Relaxed structures from a DFT study of the reaction O-H* + SiCl4 + NMe3 → O-SiCl3* + NMe3·HCl (first ligand exchange) on α-cristobalite SiO2(101) with 4.9 single silanols per nm²

They can include metastable forms, forms that only their symmetry keeps from distorting, and reference structures, such as a clean host or a free molecule. Many lattices were held, and may come from another functional. Learned potentials proposed many of the starting structures, and made any amorphous part.

A slab (3 C, 4 Cl, 25 H, 1 N, 64 O and 33 Si atoms), relaxed in r2SCAN+rVV10 with the first 40 atoms held:
130
Lattice="12.8567 0 0 -2.0524 12.6918 0 0 0 25" pbc="T T F"
H 7.08 2.814 6
H 3.353 5.987 6
H -0.375 9.16 6
H 8.755 12.333 6
H 1.73 0.184 6.474
H 10.859 3.357 6.474
H 7.132 6.53 6.474
H 3.405 9.703 6.474
O 5.86 1.102 7.332
O 2.133 4.275 7.332
O 11.262 7.448 7.332
O 7.535 10.621 7.332
Si 6.589 2.542 7.355
Si 2.862 5.715 7.355
Si -0.866 8.888 7.355
Si 8.264 12.061 7.355
Si 2.254 0.294 7.843
O 9.266 0.518 7.774
Si 11.383 3.467 7.843
O 5.539 3.691 7.774
Si 7.656 6.64 7.843
O 1.812 6.864 7.774
Si 3.929 9.813 7.843
O 10.942 10.037 7.774
O 0 2.816 7.898
O 9.129 5.989 7.898
O 5.402 9.162 7.898
O 1.675 12.335 7.898
Si 5.232 0.017 8.345
O 2.383 1.84 8.29
Si 1.505 3.19 8.345
O 11.512 5.013 8.29
Si 10.634 6.363 8.345
O 7.785 8.186 8.29
Si 6.907 9.536 8.345
O 4.058 11.358 8.29
O 7.806 2.577 8.414
O 4.078 5.75 8.414
O 0.351 8.923 8.414
O 9.48 12.096 8.414
Si 1.645 8.065 8.85
Si 9.105 1.718 8.857
O 10.409 2.673 8.867
Si 5.378 4.896 8.858
O 6.685 5.844 8.866
O 2.954 9.014 8.869
Si 10.782 11.239 8.853
O -0.774 12.196 8.866
O 5.259 0.65 9.83
O 1.538 3.832 9.823
O 10.658 6.999 9.826
O 6.962 10.161 9.829
O 1.38 7.49 10.335
O 8.912 1.149 10.36
O 5.173 4.369 10.375
O 10.601 10.669 10.354
O 0.061 2.158 11.21
O 9.208 5.328 11.246
O 5.473 8.488 11.198
O 1.75 11.662 11.235
Si 4.596 0.384 11.272
Si 0.851 3.573 11.253
Si 9.988 6.751 11.267
Si 6.278 9.892 11.263
O 3.585 1.599 11.614
O -0.171 4.775 11.588
O 8.969 7.954 11.604
O 5.257 11.111 11.558
Si 9.365 1.345 11.905
Si 5.624 4.58 11.919
Si 1.903 7.669 11.855
Si 11.06 10.882 11.893
O 3.373 7.031 11.983
O 10.85 0.769 12.159
O 7.1 3.975 12.158
O -0.326 10.274 12.159
O 9.444 2.911 12.3
O 2.034 9.229 12.258
O -1.679 12.451 12.27
O 5.752 0.381 12.404
Si 12.401 1.138 12.367
O 2.003 3.576 12.391
Si 8.653 4.313 12.389
O 5.716 6.126 12.379
O 11.15 6.766 12.394
Si 4.874 7.52 12.363
O 7.415 9.9 12.414
Si 1.23 10.624 12.377
Si 3.333 2.727 12.748
Si -0.395 5.889 12.745
Si 5.022 12.192 12.739
O 8.332 0.518 12.839
O 0.883 6.877 12.839
Si 8.759 9.067 12.772
O 9.995 10.112 12.829
O 4.585 3.747 12.851
O 4.964 8.34 13.741
O -0.208 1.855 13.816
O 8.881 5.02 13.849
O 1.489 11.307 13.838
H 0.703 1.809 14.145
H 4.924 10.446 14.112
H 2.409 11.278 14.142
O 4.707 11.396 14.125
O 2.994 2.013 14.175
H -0.441 4.228 14.246
H 9.793 5.001 14.177
O -0.738 5.143 14.155
H 8.634 7.367 14.192
O 8.606 8.332 14.21
H 3.358 1.132 14.324
H 5.036 7.812 14.659
Cl 6.679 2.37 15.162
H 5.096 5.195 15.16
H 6.718 5.893 15.314
Cl 9.958 1.971 15.562
C 5.743 5.799 15.799
H 3.174 6.43 15.877
N 5.149 7.124 15.986
H 6.979 8.093 16.311
Si 8.16 1.967 16.478
C 3.803 7.02 16.547
H 3.37 8.017 16.645
H 5.875 5.279 16.759
C 6.011 7.981 16.803
H 5.553 8.969 16.895
Cl 7.837 0.161 17.326
H 3.815 6.539 17.537
H 6.158 7.563 17.81
Cl 8.156 3.391 17.922

A slab (3 Cl, 15 H, 64 O and 33 Si atoms), relaxed in r2SCAN+rVV10 with the first 40 atoms held:
115
Lattice="12.8567 0 0 -2.0524 12.6918 0 0 0 25" pbc="T T F"
H 7.08 2.814 6
H 3.353 5.987 6
H -0.375 9.16 6
H 8.755 12.333 6
H 1.73 0.184 6.474
H 10.859 3.357 6.474
H 7.132 6.53 6.474
H 3.405 9.703 6.474
O 5.86 1.102 7.332
O 2.133 4.275 7.332
O 11.262 7.448 7.332
O 7.535 10.621 7.332
Si 6.589 2.542 7.355
Si 2.862 5.715 7.355
Si -0.866 8.888 7.355
Si 8.264 12.061 7.355
Si 2.254 0.295 7.843
O 9.267 0.518 7.774
Si 11.383 3.467 7.843
O 5.539 3.691 7.774
Si 7.656 6.64 7.843
O 1.812 6.864 7.774
Si 3.929 9.813 7.843
O 10.941 10.037 7.774
O 0 2.816 7.898
O 9.129 5.989 7.898
O 5.402 9.162 7.898
O 1.675 12.335 7.898
Si 5.232 0.017 8.345
O 2.383 1.84 8.29
Si 1.505 3.19 8.345
O 11.512 5.013 8.29
Si 10.634 6.363 8.345
O 7.785 8.186 8.29
Si 6.907 9.536 8.345
O 4.058 11.358 8.29
O 7.806 2.577 8.414
O 4.078 5.75 8.414
O 0.351 8.923 8.414
O 9.481 12.096 8.414
Si 9.108 1.722 8.85
O 10.409 2.677 8.865
Si 5.378 4.891 8.854
O 6.68 5.848 8.865
Si 1.65 8.066 8.856
O 2.955 9.02 8.867
Si 10.777 11.238 8.851
O -0.772 12.189 8.867
O 5.256 0.642 9.832
O 1.534 3.836 9.822
O 10.669 7.013 9.818
O 6.914 10.159 9.835
O 5.188 4.304 10.348
O 10.542 10.667 10.343
O 8.932 1.157 10.354
O 1.447 7.511 10.361
O 0.109 2.145 11.229
O 9.177 5.356 11.203
Si 9.979 6.765 11.249
Si 4.587 0.401 11.275
Si 0.867 3.577 11.263
O 5.454 8.532 11.3
Si 6.261 9.935 11.291
O 1.74 11.681 11.264
O 3.571 1.613 11.598
O -0.169 4.77 11.595
O 8.967 7.977 11.574
O 5.268 11.171 11.614
Si 9.423 1.395 11.88
Si 5.661 4.522 11.884
Si 1.918 7.691 11.903
Si 11.049 10.852 11.869
O -0.337 10.212 12.03
O 10.884 0.769 12.141
O 7.138 3.917 12.131
O 3.387 7.072 12.123
O 5.772 6.089 12.246
O 9.539 2.961 12.25
O 2.026 9.25 12.33
O -1.663 12.413 12.266
O 5.751 0.429 12.401
Si 12.44 1.116 12.376
O 2.027 3.609 12.392
Si 8.68 4.325 12.357
O 11.131 6.761 12.385
Si 4.928 7.458 12.406
O 7.43 9.951 12.41
Si 1.185 10.628 12.368
Si 3.343 2.736 12.747
Si -0.407 5.893 12.742
Si 5.056 12.312 12.735
O 8.357 0.633 12.832
O 4.617 3.729 12.835
O 0.863 6.89 12.836
Si 8.746 9.072 12.752
O 10.016 10.073 12.841
O -0.177 1.81 13.832
O 8.906 5.036 13.809
O 1.335 11.378 13.808
O 5.085 8.071 13.897
H 0.732 1.775 14.164
O 2.992 2.002 14.159
H 9.809 4.984 14.157
O -0.768 5.167 14.155
H 8.704 7.386 14.226
H 5.979 8.202 14.239
O 8.439 8.313 14.155
O 4.852 11.589 14.166
H 3.354 1.117 14.294
H -0.399 4.289 14.311
H 1.73 10.886 14.538
Si 4.901 11.296 15.729
Cl 3.284 10.161 16.234
Cl 6.582 10.286 16.204
Cl 6.87 0.338 16.768

A slab (3 Cl, 15 H, 64 O and 33 Si atoms), relaxed in r2SCAN+rVV10 with the first 40 atoms held:
115
Lattice="12.8567 0 0 -2.0524 12.6918 0 0 0 25" pbc="T T F"
H 7.08 2.814 6
H 3.353 5.987 6
H -0.375 9.16 6
H 8.755 12.333 6
H 1.73 0.184 6.474
H 10.859 3.357 6.474
H 7.132 6.53 6.474
H 3.405 9.703 6.474
O 5.86 1.102 7.332
O 2.133 4.275 7.332
O 11.262 7.448 7.332
O 7.535 10.621 7.332
Si 6.589 2.542 7.355
Si 2.862 5.715 7.355
Si -0.866 8.888 7.355
Si 8.264 12.061 7.355
Si 2.254 0.295 7.843
O 9.267 0.518 7.774
Si 11.383 3.467 7.843
O 5.539 3.691 7.774
Si 7.656 6.64 7.843
O 1.812 6.864 7.774
Si 3.929 9.813 7.843
O 10.941 10.037 7.774
O 0 2.816 7.898
O 9.129 5.989 7.898
O 5.402 9.162 7.898
O 1.675 12.335 7.898
Si 5.232 0.017 8.345
O 2.383 1.84 8.29
Si 1.505 3.19 8.345
O 11.512 5.013 8.29
Si 10.634 6.363 8.345
O 7.785 8.186 8.29
Si 6.907 9.536 8.345
O 4.058 11.358 8.29
O 7.806 2.577 8.414
O 4.078 5.75 8.414
O 0.351 8.923 8.414
O 9.481 12.096 8.414
Si 10.774 11.238 8.848
Si 9.107 1.72 8.852
O 10.409 2.676 8.864
Si 5.38 4.894 8.852
O 6.682 5.849 8.864
Si 1.651 8.065 8.852
O 2.953 9.022 8.868
O -0.771 12.184 8.869
O 5.242 0.615 9.849
O 1.539 3.825 9.827
O 10.677 7.014 9.818
O 6.932 10.183 9.821
O 1.454 7.484 10.348
O 10.511 10.663 10.333
O 8.924 1.149 10.351
O 5.201 4.326 10.355
O 0.152 2.094 11.229
O 9.247 5.31 11.203
O 5.485 8.509 11.222
Si 4.631 0.391 11.326
Si 0.889 3.536 11.271
Si 10.015 6.736 11.256
Si 6.276 9.924 11.268
O 1.766 11.677 11.349
O -0.166 4.71 11.618
O 8.979 7.921 11.605
O 5.261 11.125 11.626
O 3.628 1.611 11.672
Si 9.431 1.351 11.877
Si 5.705 4.544 11.881
Si 1.942 7.653 11.883
Si 11.039 10.815 11.851
O -0.347 10.153 11.951
O 10.904 0.726 12.088
O 7.175 3.924 12.114
O 3.427 7.066 12.095
O 9.559 2.914 12.267
O 5.823 6.108 12.266
O 2.031 9.215 12.303
Si 1.157 10.566 12.344
O -1.647 12.364 12.284
O 5.801 0.396 12.438
Si 12.452 1.07 12.365
O 2.05 3.583 12.395
Si 8.724 4.292 12.358
O 11.18 6.747 12.379
Si 4.964 7.473 12.361
O 7.444 9.919 12.384
Si -0.376 5.857 12.745
O 8.388 0.583 12.834
Si 3.392 2.77 12.782
O 4.661 3.769 12.842
O 0.918 6.825 12.82
Si 8.748 9.039 12.756
O 10.03 10.027 12.839
Si 5.092 12.243 12.795
O -0.199 1.772 13.822
O 8.944 5.007 13.809
O 5.129 8.178 13.821
O 1.208 11.19 13.851
H 0.66 1.626 14.243
O 3.059 2.139 14.243
H 9.843 4.951 14.165
O -0.742 5.163 14.173
H 6.026 8.194 14.185
O 8.399 8.313 14.168
H 8.712 7.408 14.288
H 4.773 10.61 14.291
O 4.96 11.555 14.25
H -0.359 4.297 14.354
H 3.748 1.648 14.701
Si 0.716 10.824 15.338
Cl -0.01 8.937 15.401
Cl -0.747 12.115 15.89
Cl 2.281 11.017 16.598

A slab (3 Cl, 15 H, 64 O and 33 Si atoms), relaxed in r2SCAN+rVV10 with the first 40 atoms held:
115
Lattice="12.8567 0 0 -2.0524 12.6918 0 0 0 25" pbc="T T F"
H 7.08 2.814 6
H 3.353 5.987 6
H -0.375 9.16 6
H 8.755 12.333 6
H 1.73 0.184 6.474
H 10.859 3.357 6.474
H 7.132 6.53 6.474
H 3.405 9.703 6.474
O 5.86 1.102 7.332
O 2.133 4.275 7.332
O 11.262 7.448 7.332
O 7.535 10.621 7.332
Si 6.589 2.542 7.355
Si 2.862 5.715 7.355
Si -0.866 8.888 7.355
Si 8.264 12.061 7.355
Si 2.254 0.295 7.843
O 9.267 0.518 7.774
Si 11.383 3.467 7.843
O 5.539 3.691 7.774
Si 7.656 6.64 7.843
O 1.812 6.864 7.774
Si 3.929 9.813 7.843
O 10.941 10.037 7.774
O 0 2.816 7.898
O 9.129 5.989 7.898
O 5.402 9.162 7.898
O 1.675 12.335 7.898
Si 5.232 0.017 8.345
O 2.383 1.84 8.29
Si 1.505 3.19 8.345
O 11.512 5.013 8.29
Si 10.634 6.363 8.345
O 7.785 8.186 8.29
Si 6.907 9.536 8.345
O 4.058 11.358 8.29
O 7.806 2.577 8.414
O 4.078 5.75 8.414
O 0.351 8.923 8.414
O 9.481 12.096 8.414
Si 9.106 1.721 8.849
Si 5.378 4.893 8.847
O 10.41 2.675 8.867
O 6.68 5.848 8.867
Si 1.652 8.068 8.853
O 2.955 9.023 8.866
Si 10.776 11.237 8.851
O -0.772 12.188 8.868
O 5.274 0.639 9.834
O 1.522 3.809 9.838
O 10.682 7.003 9.821
O 6.921 10.169 9.83
O 8.911 1.151 10.347
O 5.174 4.302 10.336
O 10.535 10.662 10.34
O 1.47 7.51 10.358
O 9.24 5.332 11.24
Si 4.625 0.383 11.284
O 0.149 2.117 11.299
Si 0.897 3.554 11.305
Si 10.04 6.742 11.273
O 5.523 8.498 11.297
Si 6.308 9.913 11.295
O 1.793 11.658 11.267
O 3.61 1.589 11.627
O 9.015 7.943 11.607
O -0.12 4.751 11.67
O 5.285 11.114 11.658
Si 5.724 4.486 11.846
Si 9.452 1.347 11.861
Si 1.976 7.686 11.887
O -0.291 10.167 11.944
Si 11.09 10.813 11.852
O 10.905 0.676 12.037
O 7.193 3.846 12.01
O 3.451 7.053 12.081
O 5.854 6.049 12.236
O 9.585 2.904 12.267
Si 8.721 4.264 12.347
O 2.101 9.244 12.321
O -1.619 12.368 12.281
O 5.793 0.404 12.411
Si 12.436 1.052 12.387
O 2.079 3.557 12.413
O 11.2 6.737 12.392
Si 4.996 7.408 12.378
O 7.493 9.94 12.39
Si 1.213 10.593 12.35
O 8.402 0.587 12.832
Si 3.417 2.73 12.764
O 4.703 3.708 12.831
Si -0.326 5.905 12.803
O 0.949 6.897 12.842
Si 8.798 9.056 12.766
O 10.093 10.02 12.849
Si 5.091 12.282 12.751
O 8.943 4.863 13.841
O 1.332 11.216 13.846
O 12.502 1.666 13.883
O 5.292 7.95 13.886
H 8.736 5.79 14.016
H 0.864 12.038 14.028
H 0.49 1.962 14.238
O 3.139 2.027 14.208
O 8.534 8.301 14.183
O 4.908 11.58 14.204
O -0.481 5.283 14.285
H 4.641 8.502 14.336
H 11.543 4.841 14.482
H 7.607 8.29 14.457
H 3.902 1.764 14.734
Si 4.481 11.5 15.734
Cl 3.504 9.749 16.058
Cl 5.31 0.353 16.252
Cl 6.117 11.567 16.911
